Simulation summary

Task: estimate the HSE06 hybrid DFT result for intermetallic Ag₅Li (space group Pmmm).
Answer: calculated band gap 0.0 eV

Task: estimate the OFR2 result for the niobium silicide NbSi (space group Fm3̄m) (remark: doubtful: it includes the strain energy of another functional's geometry).
Answer: energy relative to the Cmcm phase 346.0 meV per atom

Task: estimate the r2SCAN meta-GGA result for BaMgS₂O₈ (space group R3̄) (+1.2% equibiaxial strain in (101̄0)).
Answer: average volume per atom 13 Å³ per atom

Task: estimate the MACE-MPA-0 (machine-learned potential) result for NbNi2Si2 (space group I4/mmm).
Answer: elastic stiffness constant C44 84.38 GPa, polycrystalline Poisson's ratio ν (Hill average) 0.327, polycrystalline longitudinal sound velocity 6.370 km s⁻¹, transverse wave speed c_T in a polycrystalline solid 3.231 km s⁻¹ and Debye temperature derived from elastic moduli 460.0 K

Q: What does DFT (PBEsol) give for intermetallic MoIrZn (space group P4mm)?
A: The elastic stiffness constant C33 is 254.2 GPa, the elastic stiffness constant C44 is 144.9 GPa, the Drude plasma energy ħω_p averaged over directions is 5.190 eV, the in-plane Drude plasma frequency is 5.858 eV, the Drude ħω_p (c-axis component) is 3.486 eV and the ρ_0λ averaged over transport directions is 11.92 10⁻¹⁶ Ω m².

Task: estimate the PET-OMAD-S (machine-learned potential) result for the magnesium mercury telluride MgHg₂Te₃ (space group Cmc2₁) (remark: without LO-TO splitting).
Answer: highest Γ-point phonon frequency 241 cm-1

Q: What does DFT-LDA give for Al₄NAs₂P (space group I4̄) (remark: doubtful)?
A: The hole conductivity effective mass (directional harmonic mean) is 1.017 mₑ.

Task: estimate the PET-MAD-S 1.6 (machine-learned potential) result for Li₃SbSe₃S (space group Cm).
Answer: E_form -0.9 eV atom⁻¹

Q: What does rev-vdW-DF2 give for intermetallic MoCu₆Al (space group P4/mmm) (with the lattice vectors of MoNi₆Al)?
A: The DOS near E_F (about ±0.2 eV) is 0.669 states/eV per atom.

Q: What does DFT (PBEsol) give for CaPd2 (space group Imma) (remark: without LO-TO splitting)?
A: The highest Γ-point phonon frequency is 217 cm-1.

Q: What does MACE-MPA-0 (machine-learned potential) give for intermetallic CaMg₂Cd₃ (space group P4/mmm)?
A: The average volume per atom is 24 Å³ per atom.

Task: estimate the mBEEF result for intermetallic Ti₄PtPd (space group P4/mmm).
Answer: E_form -0.7 eV atom⁻¹